DFT results

formula; method; remark; log10 k_fwd (s⁻¹) at 200 °C; log10 k_fwd (s⁻¹) at 300 °C; log10 k_fwd (s⁻¹) at 400 °C; 300 °C reverse rate constant per site at unit coverages, log10(k/s⁻¹)
bond scission of adsorbed CH2C(O)CHCCHC that gives CHC(O)CHCCHC* and H* on ruthenium (0001); harmonic transition-state theory on optB88-vdW//rev-vdW-DF2; the same calculation in rev-vdW-DF2 missed its lab check on barriers; 4.7; 6.2; 7.2; 8.2